ordered Cd<sub>0.5</sub>Zn<sub>0.5</sub>Te in P3m1, (11-20)-oriented surface, film 9.0 angstroms in thickness
functional: PBE+D3(BJ)
remark: doubtful: it includes the strain energy of another functional's geometry
surface energy σ: 0.33 J m⁻²

rock-salt zinc(II) oxide, (110)-oriented surface, film 7.7 angstroms in thickness
functional: LDA
remark: doubtful: it includes the strain energy of another functional's geometry
surface energy σ: 1.87 J m⁻²

4H-copper in P6<sub>3</sub>/mmc, (0001)-oriented surface, film 6.2 angstroms in thickness
functional: PBEsol
remark: doubtful: the k-mesh, or the interpolation on it, may be too coarse
surface energy σ: 1.68 J m⁻²
observed: Cu (fcc, Fm-3m): mean surface energy 1.75 J/m²

indium(III) nitride (InN), (11-20)-oriented surface, film 3.5 angstroms in thickness
functional: PBE
remark: doubtful: it includes the strain energy of another functional's geometry
surface energy σ: 1.15 J m⁻²

copper zirconium phosphide (Cu<sub>2</sub>ZrP<sub>2</sub>) in P-3m1, (0001)-oriented surface, film 6.1 angstroms in thickness
functional: PBEsol
surface energy σ: 0.82 J m⁻²

Mo in Im-3m, (110) surface, 15.7 Å film
functional: PBE
surface energy σ: 2.84 J m⁻²
observed: Mo (bcc, Im-3m): mean surface energy 2.2 J/m²

intermetallic Ta<sub>2</sub>ReRu in Fm-3m, (110)-oriented surface, film 6.8 angstroms in thickness
functional: PBE
surface energy σ: 2.64 J m⁻²

scandium aluminate perovskite in Pnma, (001)-oriented surface, film 9.9 angstroms in thickness
functional: r²SCAN
remark: doubtful: it includes the strain energy of another functional's geometry
surface energy σ: 1.97 J m⁻²